Within DFT (PBEsol), the Cu solute atom at the (111) surface of Ir (space group Fm-3m) (Cu adsorbed against a close-packed step (type B, triangular microfacet), adatom spacing 8.1 Å along the step, unreconstructed vicinal (332) with 12.5 Å terraces) (remark: converged only to about 0.04 eV) is found to have a WF shift vs. the pristine surface of -0.11 eV. The Co solute atom at the (111) surface of Cu (space group Fm-3m) (Co dopant occupying a surface Cu lattice site at the step foot, one dopant per 7.6 Å step length, non-reconstructed (332) vicinal slab, 11.7 Å terraces, close-packed B-step with a triangular microfacet) was studied in DFT (PBEsol) (remark: converged only to about 0.04 eV), where its WF shift vs. the pristine surface equals 0.07 eV.